monoclinic Ag5IrSc6 (C2/m), neutral antisite iridium on the silver sublattice (IrAg) (site 2 of 3), supercell size: 36 atoms, reference: pure elements by PBEsol → ΔE_f -1.44 eV